Calculated properties

- NaAuF4 (space group I4/mcm), hole-type charge carriers: r2SCAN + SOC Seebeck coefficient S at T = 900 K and doping concentration 1e+18 cm⁻³ 870 μV K⁻¹, Seebeck coefficient S at T = 900 K and doping concentration 1e+19 cm⁻³ 672 μV K⁻¹, Seebeck coefficient S at T = 900 K and doping concentration 1e+20 cm⁻³ 473 μV K⁻¹, Seebeck coefficient S at T = 900 K and doping concentration 1e+21 cm⁻³ 274 μV K⁻¹
- LaAg2BiO2Se2 (space group P4mm), n-type carriers: HSE06 + SOC Seebeck coefficient S at T = 900 K and doping concentration 1e+18 cm⁻³ -431 μV K⁻¹, Seebeck coefficient S at T = 900 K and doping concentration 1e+19 cm⁻³ -272 μV K⁻¹, Seebeck coefficient S at T = 900 K and doping concentration 1e+20 cm⁻³ -109 μV K⁻¹
- Cu(SCN)2 (space group P-1): r2SCAN+rVV10 lattice vibrational free energy at 50 K 88 meV/atom, lattice vibrational free energy at 100 K 85 meV/atom, lattice vibrational free energy at 200 K 72 meV/atom, lattice vibrational free energy at 298 K 50 meV/atom, lattice vibrational free energy at 600 K -49 meV/atom, lattice vibrational free energy at 1000 K -233 meV/atom
- CoPt2O6 (space group P-31m): r2SCAN+U (remark: may be too low, without LO-TO splitting) maximum phonon wavenumber 631 cm-1
- SiC (space group P3m1): r2SCAN meta-GGA per cent change in a-axis length for a unit-cell volume change of 1 per cent 0.33, percentage lattice strain Δc/c at 1% volume dilatation 0.33
- Cr2MoSiO6 (space group P1), at 600 K: r2SCAN+U lattice thermal conductivity κ_L in the a direction 5.1 W/(m K), lattice thermal conductivity κ_l in the b direction 5.3 W/(m K), lattice thermal conductivity along the c axis 5.6 W/(m K)
- alpha-Hf2O(PO4)2, at 600 K: r2SCAN meta-GGA single-grain lattice thermal conductivity κ_l (a axis, 100 nm grain) 1.8 W/(m K), phonon thermal conductivity in the b direction inside one 100 nm grain 3.5 W/(m K), intragrain lattice thermal conductivity along c for a grain size of 100 nm 1.3 W/(m K)
- distorted-rutile NbO2 (space group I4_1/a): r2SCAN meta-GGA thermal pressure slope ∂P_th/∂T along a at 300 K 1.3 MPa/K, compressive thermal stress along b per unit temperature rise in a fixed cell at 300 K 1.3 MPa/K, thermal pressure slope ∂P_th/∂T along c at 300 K 1.9 MPa/K
- B-type Sc2O3 (space group C2/m), holes: HSE06 + SOC max. power factor/τ (Seebeck magnitude ≥ 100 μV/K, T = 300 K) 9.1 ×10¹⁰ W/(m K² s)
- BaMo2(P2O7)2 (space group C2/c): r2SCAN+U lattice vibrational free energy at 50 K 92 meV/atom, lattice vibrational free energy at 100 K 90 meV/atom, lattice vibrational free energy at 200 K 82 meV/atom, lattice vibrational free energy at 298 K 67 meV/atom, lattice vibrational free energy at 600 K -9 meV/atom, lattice vibrational free energy at 1000 K -162 meV/atom
- BaV3(BO3)4 (space group P1): PBEsol+U (remark: signs depend on the cell's orientation) e21 -0.10 C/m2, e22 0.26 C/m2, e23 -0.40 C/m2, e24 -0.09 C/m2, e25 0.10 C/m2, e26 0.09 C/m2
- BaCu2SnS4 (space group P3_121), hole-type charge carriers: HSE06 + SOC maximum power factor per unit relaxation time (PF/τ) at 300 K 5.2 ×10¹⁰ W/(m K² s), maximum power factor per unit relaxation time (PF/τ) at 600 K 13 ×10¹⁰ W/(m K² s), maximum power factor per unit relaxation time (PF/τ) at 900 K 20 ×10¹⁰ W/(m K² s)
- CuMnGaSe3 (space group Cm), at 300 K: r2SCAN meta-GGA lattice component of thermal conductivity (κ_l) 5.5 W/(m K), lattice thermal conductivity κ_l in the absence of isotopic disorder 5.5 W/(m K), lattice thermal conductivity of a polycrystal with 100 nm grains 2.8 W/(m K), thermal diffusivity due to phonons 3.2 mm²/s, isochoric heat capacity Cv 1.72 MJ/(m³ K), heat-capacity-weighted anharmonic linewidth-to-frequency ratio in percent 2.2
- Sr2LaTaN4 (space group Pmn21): r2SCAN meta-GGA largest longitudinal piezoelectric stress constant 1.60 C/m2, highest longitudinal piezoelectric charge constant d 53.5 pC/N, highest piezoelectric d constant for shear deformation 61.7 pC/N, magnitude of the piezoelectric charge constant under hydrostatic pressure 14.0 pC/N, largest longitudinal open-circuit electric field per unit uniaxial stress 217 mV m/N, maximum piezoelectric coupling k² for the thickness mode 17.7 %
- La3LuBeS7 (space group P6_3): r2SCAN meta-GGA lattice vibrational free energy at 50 K 37 meV/atom, lattice vibrational free energy at 100 K 33 meV/atom, lattice vibrational free energy at 200 K 16 meV/atom, lattice vibrational free energy at 298 K -12 meV/atom, lattice vibrational free energy at 600 K -138 meV/atom, lattice vibrational free energy at 1000 K -363 meV/atom
- Rb2CoSe2 (space group Ibam): r2SCAN+rVV10 specific heat at constant volume at 298 K 0.312 J g⁻¹ K⁻¹
- AgCuGa2Te2Se2 (space group C2): r2SCAN+rVV10 (remark: without LO-TO splitting) highest-frequency Γ mode without LO–TO splitting 231 cm-1
- CaZrO3 (space group P4/mbm): r2SCAN meta-GGA (remark: has imaginary modes; without LO-TO splitting) highest-frequency Γ mode without LO–TO splitting 763 cm-1
- chalcopyrite BeGeP2: r2SCAN meta-GGA (remark: signs depend on the cell's orientation) second-order nonlinear coefficient d14 30.1 pm/V
- Ag4TeO5 (space group I4/m): r2SCAN meta-GGA pressure shift rate of the highest-frequency vibrational mode 5.1 cm-1/GPa, −∂ln ν/∂ln V for the topmost phonon mode 0.65, γ_min for phonon modes with ω ≥ 50 cm-1 0.21, bulk modulus B 86 GPa
- Na3GaB4O9 (space group P21/m): r2SCAN meta-GGA one-dimensional rms displacement of Na atoms at 0 K 0.066 angstrom, one-dimensional rms displacement of Ga atoms at 0 K 0.038 angstrom, one-dimensional rms displacement of B atoms at 0 K 0.052 angstrom, one-dimensional rms displacement of O atoms at 0 K 0.056 angstrom
- BaSiTeO6 (space group P-31c): r2SCAN meta-GGA √⟨u_c²⟩ of Ba at 298 K 0.073 angstrom, u_rms of Ba perpendicular to c at 298 K 0.096 angstrom, √⟨u_c²⟩ of Si at 298 K 0.078 angstrom, u_rms of Si perpendicular to c at 298 K 0.062 angstrom, √⟨u_c²⟩ of Te at 298 K 0.072 angstrom, u_rms of Te perpendicular to c at 298 K 0.056 angstrom
- Cd(BH4)2 (space group P4_2nm): r2SCAN meta-GGA mean atomic volume 9 Å³/atom
- NiAs-type TiSb (space group P63/mmc): r2SCAN meta-GGA average on-site force constant of Ti 122 N/m, average on-site force constant of Sb 141 N/m
- PKU-5 (Al4B6O15), at 300 K: r2SCAN meta-GGA median group velocity of heat-carrying phonons along the direction of lowest thermal conductivity 3.4 km s⁻¹, median phonon scattering time for heat-carrying modes in the direction of poorest heat conduction 18 ps
- CuBO2 (space group I-42d): r2SCAN meta-GGA ordinary refractive index 2.074, refractive index for light polarized along the c axis 2.087
- LaAuOSe (space group Cmme): r2SCAN meta-GGA electron–LO-phonon coupling constant α_e 1.49, e⁻ polaron binding energy 53 meV, electron polaron mass 1.2 m0, Fröhlich coupling constant α for holes 0.994, E_b (hole polaron) 35 meV, polaron-renormalized hole effective mass 0.43 m0
- SrPdF4 (space group I4/mcm): r2SCAN meta-GGA static k value 6
- Y6PdBr10 (space group P-1): HSE06 + SOC intrinsic Seebeck coefficient at 600 K -295 μV K⁻¹, intrinsic Seebeck coefficient at 900 K -277 μV K⁻¹
- VO2F (space group Cc): r2SCAN meta-GGA powder SHG coefficient 26.7 pm/V, d_max for E(2ω) ∥ E(ω) 51.8 pm/V, Miller's delta 0.459 pm/V
- Y6MnSi2S14 (space group P3), at 600 K: r2SCAN meta-GGA lattice thermal conductivity κ_L in the a direction 1.1 W/(m K), lattice thermal conductivity κ_l in the b direction 1.1 W/(m K), lattice thermal conductivity along the c axis 1.1 W/(m K)
- Sc2Ni2Sn (space group P4/mbm): r2SCAN meta-GGA maximum phonon wavenumber 260 cm-1, mean vibrational frequency 156 cm-1, Debye temperature from the mean phonon frequency 300 K, width of the largest phonon bandgap 0 cm-1, phonon zero-point energy E_ZP 29.1 meV/atom, specific heat at constant volume at 298 K 0.363 J g⁻¹ K⁻¹